First-principles data

r2SCAN meta-GGA run on silicon (Si) (Fd-3m, no. 227), Zr_Si at a 60-degree perfect dislocation, Burgers vector 1/2⟨110⟩, line along ⟨110⟩, glide plane (111), core structure: glide set, with a 5/7 ring and its core atoms paired along the line, one defect per 15.4 Å of line finished: nearest-neighbor distance of Zr at the dislocation core, charge state 0 = 2.57 Å, Löwdin Q(Zr), core site, charge state 0 = 0.45 e, distance of the lowest-energy site from the dislocation core centre, charge state 0 = 0.6 Å, excess Voronoi cell volume in the defect-free core at its preferred segregation site (charge state 0) = 1.1 %
G0W0 from r2SCAN + r2SCAN relaxation energies run on zinc-blende boron phosphide (F-43m, no. 216), B-site Nb (Nb_B) (remark: less sure for a partly filled d or f shell; a charge may not be stable; not converged with the cell's size; not checked against measurements) finished: charge-state transition level (+/2+) referenced to the VBM = 0.54 eV
optB88-vdW//rev-vdW-DF2 run on reaction N2H4* + F* → NH2NH* + HF* on Ru(0001) precovered with 11.8 F per nm², lateral cell area: 1.02 nm² (remark: the same calculation in rev-vdW-DF2 missed its lab check on clean surfaces' barriers; an adsorbed state may be short-lived) finished: Ea,rev (from separately adsorbed products) = 1.10 eV
binary-encounter-Bethe (BEB) theory on G0W0 levels//ωB97X-D3(BJ) run on gaseous GeBrI3, name: bromotriiodogermane (remark: not checked against measurements) finished: σ_ion (total, electron impact, 10 eV) = 0.0367 Å², σ_ion (total, electron impact, 12 eV) = 2.34 Å², σ_ion (total, electron impact, 15 eV) = 7.02 Å², σ_ion (total, electron impact, 20 eV) = 13.2 Å², σ_ion (total, electron impact, 30 eV) = 20.2 Å², σ_ion (total, electron impact, 50 eV) = 23.9 Å²
transition-state theory on RPBE//r2SCAN+rVV10 run on hydroxylated monoclinic HfO2(-111) surface bearing 2.3 terminal OH and 2.3 bridging OH per nm², reaction O-H* + Si3H8 → O-SiH2(SiH3)* + SiH4 (first ligand exchange), lateral cell size 1.31 nm² (remark: r2SCAN+rVV10 missed its lab check on barriers) finished: log10 of the number of barrier crossings per second per free site from the gas at 1 Torr and 100 °C = -17.8, log10 of the number of barrier crossings per second per free site from the gas at 1 Torr and 200 °C = -14.0, log10 of the number of barrier crossings per second per free site from the gas at 1 Torr and 300 °C = -11.6, log10 of the number of barrier crossings per second per free site from the gas at 1 Torr and 400 °C = -9.9
HSE06 hybrid DFT run on C on Ga's site with added H near the interface of Si3N4 on the polar faces of GaN, 0.5 Å into the GaN from interface 1, the Ga face, (0001), of GaN against Si3N4 (remark: one site in one model; not checked against measurements) finished: E_bind(H) referenced to H interstitial 4.9 Å deep in GaN, EF at valence-band maximum of GaN, positive for binding = 1.31 eV, dissociation energy to interstitial H 4.9 Å inside the GaN, Fermi level at the middle of the GaN band gap = 1.31 eV
TASK on r2SCAN geometries run on F-43m InSb containing 2.3×10²⁰ cm⁻³ of Bi_Sb defects (1.56% of Sb sites), without spin-orbit coupling, r2SCAN+rVV10 cell size and shape kept as before doping, periodically spaced neutral dopants (remark: not checked against measurements) finished: free carriers per dopant in the host bands = 0.00
rev-vdW-DF2 run on (0001) surface of β-Si3N4 with OH and NH coverages of 6.0 and 6.0 nm⁻², ordered monolayer of the silanetriol C7H10O3Si (O-H* + R-Si(OH)3 → O-Si(OH)2R* + H2O, R = benzyl), 1-molecule cell, 2 molecules/nm² (remark: not checked against measurements; the silanes aren't cross-linked; the uncoated surface has a lower, rebuilt form) finished: energy change per molecule on reaction of the gas with the uncoated surface (negative if energy is released) = -0.92 eV, monolayer formation energy per unit area from the uncoated surface and the gas (negative if favourable) = -1.8 eV/nm²
transition-state theory with Eckart tunneling on r2SCAN-D4//ωB97X-D3(BJ) run on gas-phase reaction MoH2Cp2 + SiCl(OSiH3)3 → MoHCp2Cl + SiH(OSiH3)3, second reactant: a molecular model of a chloride; surface modeled: silica (remark: not checked against measurements; another path may be far faster) finished: log₁₀ of the second-order rate constant (cm³ molecule⁻¹ s⁻¹) in the infinite-pressure limit at 100 °C = -36.9, log₁₀ of the second-order rate constant (cm³ molecule⁻¹ s⁻¹) in the infinite-pressure limit at 200 °C = -32.6, log₁₀ of the second-order rate constant (cm³ molecule⁻¹ s⁻¹) in the infinite-pressure limit at 300 °C = -29.8, log₁₀ of the second-order rate constant (cm³ molecule⁻¹ s⁻¹) in the infinite-pressure limit at 400 °C = -27.8
r2SCAN meta-GGA run on a-InGaZnO (In:Ga:Zn = 10:1:1), In atom (with a share of the trapped electrons; neighbours O at 2.06, 2.16, 2.18 and 2.43 Å; nearest metal In at 2.85 Å; 2.09 Å from the defect) at an O vacancy holding one H (charge -1; as H on metal; the missing O was bonded to 3 In and 1 Zn; nearest metals In at 2.1 Å, In at 2.1 Å, Zn at 2.2 Å, In at 2.6 Å and Zn at 3.7 Å) (remark: not checked against measurements; a learned potential made the glass; it may ionize in a larger cell; metals trap two of the electrons, and in HSE06 such forms are almost never as stable as charge +1; without the cell's charged background, about 0.2 eV higher per unit of positive charge; with the core hole its sign may differ) finished: ΔEB(In 1s, initial state) with respect to the pristine-film In average = 0.21 eV, In 1s binding energy shift without final-state effects, relative to the same atom in the absence of the defect = 0.13 eV
r2SCAN+rVV10 run on EtSH adsorbed on bare monoclinic ZrO2(001), adsorbed as the whole molecule, 0.93 per square nanometre (remark: not checked against measurements; the surface is metastable, as it has a lower form; at best metastable, as a reacted form is lower in r2SCAN+rVV10) finished: E_ads (negative for stable adsorption) = -1.19 eV
r2SCAN+rVV10 run on a-InGaZnO4 (6.9 OH/nm²), band of the symmetric Si-H stretch of SiH2 bonded to two O (one mode per cell) at the reacting site after the step O-SiH3* + H2O → O-SiH2(OH)* + H2 (earlier: SiH3(NiPr2) binds at O-H and loses NiPr2 as HNiPr2), A_cell = 1.2 nm² (remark: one small patch, and a learned potential made the glass; the product may have lower forms) finished: avg. bond length (stretching bonds) = 1.493 Å, bond-parallel Cartesian force constant k∥ between the two bonded atoms = 15.0 eV/Å²
r2SCAN+rVV10 run on free-standing (011) slab of monoclinic (P21/c) Hf0.5Zr0.5O2 with 8 cation layers, hafnium and zirconium occupying alternate planes, 1 NH3 added to each face of the 38 Å² cell (remark: not checked against measurements; sensitive to the arrangement of H) finished: average net cation charge from Bader analysis in cation layer 1, counted from the termination with the higher vacuum level = 2.63 e, average net cation charge from Bader analysis in cation layer 2, counted from the termination with the higher vacuum level = 2.65 e, average net cation charge from Bader analysis in cation layer 3, counted from the termination with the higher vacuum level = 2.66 e, average net cation charge from Bader analysis in cation layer 4, counted from the termination with the higher vacuum level = 2.66 e, average net cation charge from Bader analysis in cation layer 5, counted from the termination with the higher vacuum level = 2.66 e, average net cation charge from Bader analysis in cation layer 6, counted from the termination with the higher vacuum level = 2.66 e
r2SCAN meta-GGA run on tantalum (Ta) (P4_2/mnm, no. 136), B interstitial (B_i), minimum-energy position, CN = 7 (B–Ta), via dissociation of B2H6 into dissolved B and free H2 (remark: this method missed its lab check on heats of solution) finished: energy of solution ΔE_sol (ZPE not included) = -0.30 eV, zero-point-corrected energy of solution ΔE_sol = -0.64 eV
PBEsol on HSE06 geometries run on wurtzite gallium nitride (P6_3mc, no. 186), Fe–Li complex (Fe_Ga–Li_Ga), charge 0, spin 5/2, about C1 symmetry, nucleus: Ga with 4 N at 1.93 to 1.96 Å, 3.2 Å from the atom with the most spin (remark: the ground state is unsure; may be spin-contaminated; not a gapped ground state in this method; the isotropic part lacks core polarization) finished: isotropic hf interaction constant a of ⁶⁹Ga = 17.0 MHz, axial hyperfine coupling constant b of ⁶⁹Ga (with A∥ = a + 2b) = 2.45 MHz
ωB97X-D3(BJ) run on vapor-phase conversion of SnCl2 and SiH2I2 into SnClI and SiH2ClI by exchange of ligands finished: reaction entropy ΔSr (298 K, 1 bar) = 11.2 J/(mol K), change in zero-point energy on reaction = 1.1 kJ mol⁻¹
r2SCAN+rVV10 run on diamond (110) face with all other surface sites capped by H atoms, reaction SiH2(g) → SiH2* (addition to dangling bonds; the Si atom bridges the two sites) at two bonded surface atoms (bare C and bare C), lateral cell area of 1.07 nm² (remark: a structure isn't fully relaxed) finished: ΔZPE of reaction (separated reactants → product) = 0.23 eV
r2SCAN meta-GGA run on O3≡Si• dangling bond near the SiO2/Si0.5Ge0.5(001) interface, with the Si0.5Ge0.5 pseudomorphically strained to Si, 3.6 Å into the amorphous SiO2 from interface 2, total charge 0, reaction: Si-H + H2O → Si-OH + H2 (remark: one path at one site in one model; an end point may not be fully relaxed; the products have a lower arrangement; not checked against measurements) finished: final-state energy relative to the isolated neutral passivated site and gas-phase H2O = -0.78 eV
RPBE on rescaled r2SCAN geometries run on Ti2AlC (P63/mmc), interstitial N, most stable site, N next to 3 Al and 2 Ti, N taken from N2 gas (remark: not checked against measurements) finished: energy of solution ΔE_sol (ZPE not included) = -0.81 eV, ZPE-corrected solution energy (ZPE from r2SCAN) = -0.78 eV
LAK on r2SCAN geometries run on amorphous In-Zn oxide (In:Zn = 5:1), In atom (bonded to 5 O; to 6 O without the defect; 2.29 Å from the defect) at an O vacancy (charge +2; the missing O was bonded to 3 In; nearest metals In at 2.3 Å, In at 2.4 Å, In at 2.4 Å, In at 3.2 Å and In at 3.5 Å) (remark: such values missed their lab check, which had only other elements; a learned potential made the glass) finished: ¹¹⁵In quadrupolar coupling constant C_Q = 303 MHz
r2SCAN ΔSCF run on a-InGaZnO (In:Ga:Zn = 2:3:1), Zn atom (neighbours O at 1.90, 1.92, 2.01 and 2.08 Å; nearest metal Ga at 3.01 Å; 2.35 Å from the defect) at an O vacancy (charge +2; the missing O was bonded to 2 In, 1 Ga and 1 Zn; nearest metals In at 2.3 Å, Zn at 2.3 Å, In at 2.9 Å, Ga at 2.9 Å and Ga at 3.4 Å) (remark: not checked against measurements; a learned potential made the glass; without the cell's charged background, about 0.2 eV higher per unit of positive charge) finished: Zn 2p core-level shift (CLS) from the mean Zn binding energy in the pristine film = 0.01 eV
DD-RSH-CAM run on ordered ZnSe0.25S0.75 (P-43m, no. 215), Zn-site W (W_Zn), alloy with ordered site occupancies finished: emission bandwidth at 300 K for electron capture by a center of charge +2 = 0.39 eV
HSE06 ΔSCF on r2SCAN+rVV10 geometries run on zinc-blende ZnS(110) with as many H2S as top-layer Zn, one in three dissociated to SH and H, C atom (in C6H7N; bonded to H and 2 C; one of 5 alike) of reacted aniline (bonded to the surface, from which H2S came loose), θ = 0.82 nm⁻² (remark: its lab check passed, but had no case like this; the surface is metastable, as it has a lower form; other products may be lower) finished: C 1s binding energy (referenced to the vacuum level of the adsorbate-free surface, calibrated to one measured line) = 289.47 eV
TASK on r2SCAN+rVV10 geometries run on silicon-doped 2H-MoSe2 (P63/mmc) at a doping level of 6.7×10²⁰ atoms/cm³ (2.08% Se-site substitution), bulk layered material, ordered neutral dopants, lattice constants fixed at pristine r2SCAN+rVV10 values, SOC neglected (remark: not checked against measurements) finished: conduction valley energy at k = K + 0.25(H − K) relative to the CBM in the undoped host = 0.032 eV, Δ(E_valley − E_CBM) on doping for the conduction valley at fraction 0.25 from K toward H = -0.012 eV, depth of the K hole valley below the top of the valence band in the undoped host = 0.330 eV, change upon doping in how far the K valence valley lies below the VBM = -0.113 eV
HSE06 on r2SCAN geometries run on a-InGaZnO (In:Ga:Zn = 1:1:2), O atom (bonded to 1 Ga and 3 Zn; 3.41 Å from the defect) at an O vacancy holding one H (charge -1; as H on metal; the missing O was bonded to 2 Ga and 1 Zn; nearest metals Ga at 1.5 Å, Ga at 1.7 Å, Zn at 2.1 Å, Zn at 3.2 Å and Zn at 3.4 Å) (remark: such values missed their lab check; a learned potential made the glass; metals trap two of the electrons, and in HSE06 such forms are almost never as stable as charge +1) finished: electric quadrupole coupling constant C_Q of the O-17 nucleus = -2.19 MHz
PBE0-D3(BJ) on r2SCAN+rVV10 geometries run on SnO2 in non-crystalline form, reaction Sn-O + HBr → Sn-Br + H-O of one molecule with one Sn-O bond, one bond chosen for a low-lying TS, d(Sn–O) = 2.23 Å, ∠Sn–O–Sn = 99° and 147° from this bond, 6 O on the attacked Sn, 3 Sn on the leaving O (remark: a learned potential made the glass; the molecule splits at another bond first) finished: calculated Eg (supercell, Γ, product state) = 2.18 eV
transition-state theory on RPBE with r2SCAN+rVV10's prefactor run on a single Pt adatom at a B step (with a triangular microfacet) of Os(0001) (remark: the same calculation in r2SCAN+rVV10 missed its lab check on barriers) finished: downhill hop rate across the step edge, per path, 25 °C = 9.5e+06 s⁻¹, downhill hop rate across the step edge, per path, 100 °C = 9.8e+07 s⁻¹, downhill hop rate across the step edge, per path, 250 °C = 1.4e+09 s⁻¹, downhill hop rate across the step edge, per path, 400 °C = 6.2e+09 s⁻¹
r2SCAN+rVV10 run on polar o-phase (Pca21) ZrO2 (001) layer between two grounded Co-terminated CoSi2 (001) contacts, 8 cation planes thick, fluorite-type CoSi2 strained to fit the film, abrupt single-domain model, polarization counted from cubic fluorite, polarized from bottom to top, with one O moved from the film's outermost layer into the electrode at the top interface, one per 53 Å², neutral cell (remark: not checked against measurements) finished: vacancy–Zr NN distance in the optimized structure = 1.95 Å, vacancy–O NN distance in the optimized structure = 2.38 Å, vacancy–Co NN distance in the optimized structure = 1.66 Å, distance of the migrated O to its nearest Si in the relaxed structure = 1.69 Å, distance of the migrated O to its nearest Co in the relaxed structure = 1.86 Å
rev-vdW-DF2 run on adsorbate-free Ge(001)-(2x1), band of the symmetric Si-Cl stretch of Cl bonded to Si (one mode per cell) at the reacting site after the step SiH2Cl2(g) → SiHCl2* + H* (at the two atoms of one dimer (bare Ge and bare Ge)), A_cell = 2.6 nm² (remark: the product may have lower forms) finished: avg. bond length (stretching bonds) = 2.076 Å
PBEsol on r2SCAN geometries run on scandium trialuminide (Al3Sc) (Pm-3m, no. 221), vacancy-mediated Zr diffusion, starting pair Zr_Al–V_Al, lowest pair with Zr at Sc's site, elemental or spontaneous-vacancy rich limits, no competing compounds (remark: the same calculation in r2SCAN missed its lab check; an upper bound; diffusion in real samples may be far faster) finished: Ea for diffusion, equilibrium cv, Al-rich = 2.56 eV, Ea for diffusion, equilibrium cv, Sc-rich = 1.93 eV
rev-vdW-DF2 run on the reaction Rh(CO)2* → Rh(CO)* + CO* on Al/Rh-terminated RhAl(110) precovered with 5.9 Al(CH3) per nm², 1.01 nm² cell (remark: this method puts whole depositions too far uphill; the layer rearranges into a higher form than its reference, and a lower one may exist) finished: reaction energy for separately adsorbed reactants and products = -0.69 eV
r2SCAN+rVV10 on rescaled rev-vdW-DF2 geometries run on Ir substituting for one Si atom in the top layer of the Co/Si-terminated CoSi(100) surface (remark: the same calculation in rev-vdW-DF2 missed its lab check on pure metals; the slab may have a lower magnetic state; the clean slab may be magnetic) finished: energy to replace one silicon atom with iridium using the elemental solids as reservoirs = 2.16 eV